Simulation summary

r2SCAN+U run on Co₃OF₅ (P1̄) finished: elastic modulus c45 = 10.9 GPa, elastic modulus c46 = 4.7 GPa, elastic modulus c56 = 16.7 GPa
r2SCAN shifted to the HSE06 gap run on Na₂MnSn₂S₆ (C2/m) finished: long-wavelength refractive index = 2.36, electronic dielectric constant = 5.58, 589 nm refractive index = 2.53, long-wavelength Δn = 0.208, birefringence Δn at 589 nm = 0.316, direct-transition absorption onset at α = 1 × 10⁴ cm⁻¹ = 1.99 eV
r2SCAN+U run on LaFe₂SnO₆ (P1) finished: bulk modulus B = 145 GPa
r²SCAN run on Cs2Zn(N3)4 (Pca21) finished: elastic modulus c11 = 22.4 GPa, elastic modulus c12 = 11.7 GPa, elastic modulus c13 = 8.2 GPa, elastic modulus c22 = 26.4 GPa, elastic modulus c23 = 14.6 GPa, elastic modulus c33 = 13.4 GPa
r²SCAN run on MgIr₂Ga₂ (P4/mbm) finished: imaginary part of the interband dielectric function at 3 eV = 8.9, imaginary part of the interband dielectric function at 5 eV = 8.9
r2SCAN+rVV10 run on KAg₂AcI₆ (R3̄) finished: principal component of the electric field gradient at the potassium site = 0.114 ×10²¹ V/m², electric field gradient asymmetry η at the potassium nucleus = 0.00, size of the K NMR quadrupolar coupling C_Q = 0.167 MHz, highest K NQR frequency = 0.083 MHz, principal component of the electric field gradient at the silver site = 13.3 ×10²¹ V/m², electric field gradient asymmetry η at the silver nucleus = 0.00
r²SCAN run on cesium ozonide (P2₁/c) finished: heat of formation = -0.7 eV per atom
r²SCAN run on Al3BC3 (P63/mmc) finished: number of electrons in occupied 3p states per Al atom = 1.4, number of electrons in occupied 2p states per B atom = 2.1, number of electrons in occupied 2p states per C atom = 3.9, C 2p-band center vs. VBM (occupied states) = -3.19 eV
r²SCAN run on TiMoP₂ (P3̄m1) finished: electronic DOS at the Fermi energy = 0.45 per eV per atom
r²SCAN run on Ca₆AlN₅ (P6₃/mcm) finished: size of the Al NMR quadrupolar coupling C_Q = 28.4 MHz, highest Al NQR frequency = 8.52 MHz
r2SCAN+rVV10 run on CsTeSe₃ (P2₁/c) finished: effective electron mass in the b direction = 0.29 mₑ, m_e* (10° from c*) = 0.57 mₑ, electron m* at 10° relative to the a axis = 1.8 mₑ
r²SCAN run on GdPdIn (P-62m) finished: mean net atomic charge of Gd from Bader analysis = 1.53 e, mean net atomic charge of Pd from Bader analysis = -1.33 e, mean net atomic charge of In from Bader analysis = -0.19 e
r²SCAN run on Sc₁₁Ir₄ (Fm3̄m) finished: λ_dip (reflectance) = 740 nm, reflectance at the dip = 42 %
r2SCAN+U run on Rb₂CoV₂O₇ (P4̄2₁m) finished: number of electrons in occupied 2p states per O atom = 4.9, O 2p-band center vs. VBM (occupied states) = -2.90 eV
r2SCAN+U run on RbK₂PuI₈ (P1̄) finished: Pu-6d N(E_F) per eV per Pu atom = 0.001, Pu-5f N(E_F) per eV per Pu atom = 3.60, I-5p N(E_F) per eV per I atom = 0.10
r2SCAN+rVV10 run on CdC₂O₂N₂H₆I₂ (P1̄) finished: electron effective mass m* = 1.30 mₑ
r2SCAN+U run on BaCu₄VO(PO₄)₄ (P42₁2) finished: G-modulus = 38.6 GPa, E = 99.2 GPa, Poisson's ratio = 0.29, mass per unit volume = 4.24 g/cc, inverse volume compressibility = 75.5 GPa, universal anisotropy index A^U = 1.2
r²SCAN run on Zr₃P (P4₂/n) finished: average atomic basin volume of zirconium from Bader analysis = 18.7 Å³, average atomic basin volume of phosphorus from Bader analysis = 22.9 Å³
r2SCAN+rVV10 run on CdCl2·H2O (Cmcm) finished: heat of formation = -1.2 eV per atom; vs observed: CdCl2(H2O) (Pnma): formation enthalpy -688.4 kJ/mol (298 K)
r2SCAN+U run on NiSn₃(PO₄)₄ (Pm) finished: magnitude of the Ni spin magnetic moment with spin-orbit coupling = 1.74 μB
r²SCAN run on V₄AlSiC₂ (P6̄m2) finished: bulk modulus B = 199 GPa
r²SCAN run on Cs₂BaCu₃F₁₂ (C2/m) finished: average atomic basin volume of cesium from Bader analysis = 35.1 Å³, average atomic basin volume of barium from Bader analysis = 23.3 Å³, average atomic basin volume of copper from Bader analysis = 7.4 Å³, average atomic basin volume of fluorine from Bader analysis = 14.4 Å³
r2SCAN+rVV10 run on KNa₂AsS₄ (I4̄2m) finished: average atomic basin volume of potassium from Bader analysis = 21.8 Å³, average atomic basin volume of sodium from Bader analysis = 10.4 Å³, average atomic basin volume of arsenic from Bader analysis = 14.1 Å³, average atomic basin volume of sulfur from Bader analysis = 36.5 Å³
r²SCAN run on VRu₅Ga₄ (P4/mmm) finished: number of electrons in occupied 3d states per V atom = 3.7, centroid of the occupied V 3d PDOS (E_F = 0) = -2.98 eV, number of electrons in occupied 4d states per Ru atom = 7.4, centroid of the occupied Ru 4d PDOS (E_F = 0) = -2.41 eV, number of electrons in occupied 4s states per Ga atom = 1.0, centroid of the occupied Ga 4s PDOS (E_F = 0) = -7.56 eV